First-principles data

formula  case  functional  remark  one-third of the trace of the ¹⁷O hyperfine tensor [MHz]  ¹⁷O hyperfine coupling A_xx (smallest-magnitude principal value) [MHz]  intermediate-magnitude principal value of the ¹⁷O hyperfine tensor [MHz]  largest-magnitude principal value of the ¹⁷O hyperfine tensor [MHz]
amorphous InGaZnO4  O atom (neighbours In at 2.08 Å (which has 5 O), In at 2.08 Å (5 O), In at 2.18 Å (5 O); 2.66 Å from the defect) at an O vacancy (charge +1; the missing O was bonded to 2 In and 2 Zn; nearest metals Zn at 1.9 Å, In at 2.1 Å, In at 2.4 Å, Ga at 3.0 Å and Zn at 3.4 Å)  HSE06 on r2SCAN geometries  not checked against measurements; a learned potential made the glass; it may ionize in a larger cell; this form is never the stable one in HSE06  -48.1  -39.7  -39.9  -64.8